First-principles data

r2SCAN+rVV10 gives the band of the O-H stretch of hydrogen-bonded OH bonded to Si (one mode per cell) at the reacting site after the step O-Hf(OMe)3* → O-HfH(OMe)2* + H2C=O (earlier: Hf(OMe)4 monomer binds at O-H and loses OMe as MeOH) on hydroxylated (101) face of α-cristobalite SiO₂ with 4.9 OH nm⁻² present as single silanols (1.6 nm² supercell) (remark: the product may have lower forms) an average length of the stretching bonds of 0.986 Å, a longitudinal Cartesian force constant between the bonded atoms of 37.9 eV/Å² and a hydrogen-bonded H···O separation of 1.73 Å.

r2SCAN+rVV10 predicts that the band of the Al-C stretch of CH3 bonded to Al (mixed with the rock of CH3 bonded to Al; one mode per cell) at the reacting site after the step AlMe3 → AlMe2* + Me* on uncovered (0001) face of ruthenium (1.0 nm² supercell) (remark: the product may have lower forms) has an average length of the stretching bonds of 1.952 Å, a longitudinal Cartesian force constant between the bonded atoms of 11.9 eV/Å² and a contribution of the assigned motion to the band of 48 %.

rev-vdW-DF2 predicts that the band of the Ga-O stretch of O bonded to Al, Ga and In (mixed with the Al-O stretch of O bonded to Al, Ga and In; skeletal bend at In bonded to five O; one mode per cell) at the reacting site after the step O-H* + AlMe3 → O-AlMe2* + CH4 on amorphous InGaZnO4 with 6.9 OH per nm² (1.2 nm² cell) (remark: one small patch, and a learned potential made the glass; the product may have lower forms) has an average length of the stretching bonds of 1.828 Å.

rev-vdW-DF2 predicts that the band of the symmetric N-H stretch of hydrogen-bonded NH2 bonded to Si (one mode per cell) at the reacting site before the step N-H* + Hf(NMe2)4 → N-Hf(NMe2)3* + HNMe2 on NH₂/NH-terminated amorphous Si₃N₄ (4.3 NH₂/nm², 4.3 NH/nm²) (1.2 nm² supercell) (remark: one small patch, and a learned potential made the glass) has an average length of the stretching bonds of 1.018 Å.

rev-vdW-DF2 predicts that the band of the antisymmetric C-H stretch of CH3 bonded to Si (2 modes per cell) at the reacting site before the step F* + SiMe3* → SiMe3F (earlier: SiMe3F dissociates at its bond to F) on bare Mo(110) (1.1 nm² cell) has an average length of the stretching bonds of 1.102 Å.

r2SCAN+rVV10 gives the band of the symmetric C-H stretch of CH3 bonded to Si (3 modes per cell) at the reacting site before the step O-SiMe3* + TiCl4 → O-TiCl3* + SiMe3Cl (earlier: SiMe3(NMe2) binds at O-H and loses NMe2 as HNMe2) on hydroxylated α-Al₂O₃(0001) slab bearing 15.3 bridging OH per square nanometer of surface (1.4 nm² supercell) an average length of the stretching bonds of 1.095 Å and a longitudinal Cartesian force constant between the bonded atoms of 29.8 eV/Å².

rev-vdW-DF2 gives the band of the antisymmetric B-H stretch of BH2 bonded to two Ge (one mode per cell) at the reacting site after the step B2H6(g) → BH3* + BH3(g) (at two bonded surface atoms (bare Ge and bare Ge)) on otherwise H-covered Si(110) (1.3 nm² cell) (remark: the product may have lower forms) an average length of the stretching bonds of 1.200 Å.

GGA-PBEsol predicts that the band of the O-H stretch of OH bonded to three Zn (3 modes per cell) at the reacting site before the step O-H* + HfCl4 → O-HfCl3* + HCl on hydroxylated wurtzite ZnO(0001), with 5.6 bridging OH per nm² (1.1 nm² cell) (remark: the slab has an unscreened polarization field) has an average length of the stretching bonds of 0.971 Å.

r2SCAN+rVV10 predicts that the band of the O-H stretch of hydrogen-bonded OH bonded to two Hf (2 modes per cell) at the reacting site before the step O-H* + ZrCl4 → O-ZrCl3* + HCl on hydroxylated m-HfO₂(1̄11) with 2.3 terminal and 2.3 bridging OH groups per nm² (1.3 nm² supercell) has an average length of the stretching bonds of 0.997 Å, a longitudinal Cartesian force constant between the bonded atoms of 34.0 eV/Å² and a hydrogen-bonded H···O separation of 1.73 Å.

GGA-PBEsol gives the band of the symmetric Mo-Cl stretch of Cl bonded to Cu and Mo (one mode per cell) at the reacting site after the step MoOCl4 → MoOCl3* + Cl* on uncovered (111) face of copper (0.9 nm² supercell) (remark: the product may have lower forms) an average length of the stretching bonds of 2.402 Å.

r2SCAN+rVV10 gives the band of the antisymmetric Hf-N stretch of N bonded to two C and Hf (mixed with the rock of CH3 bonded to N; symmetric N-C stretch of CH3 bonded to N; 2 modes per cell) at the reacting site after the step O-H* + Hf(NMe2)4 → O-Hf(NMe2)3* + HNMe2 on Si₀.₅Ge₀.₅(100), dimers OH-terminated on Si and H-terminated on Ge, alternating sides along the row (1.2 nm² supercell) (remark: one random arrangement of the alloy; the product may have lower forms) an average length of the stretching bonds of 2.019 Å, a longitudinal Cartesian force constant between the bonded atoms of 19.5 eV/Å² and a contribution of the assigned motion to the band of 49 %.

rev-vdW-DF2 predicts that the band of the antisymmetric Ga-N stretch of N bonded to three Ga and Hf (the 2nd highest in wavenumber of 3 such; 2 modes per cell) at the reacting site after the step Hf(NMe2)4 → Hf(NMe2)3* + NMe2* on adsorbate-free GaN(101̄0) (1.0 nm² supercell) (remark: the product may have lower forms) has an average length of the stretching bonds of 1.991 Å.

rev-vdW-DF2 predicts that the band of the symmetric Ru-C stretch of CH bonded to two C and Ru (one mode per cell) at the reacting site after the step RuCp2 → Ru(C5H5)* + C5H5* on bare Rh(111) (1.0 nm² cell) (remark: the product may have lower forms) has an average length of the stretching bonds of 2.243 Å.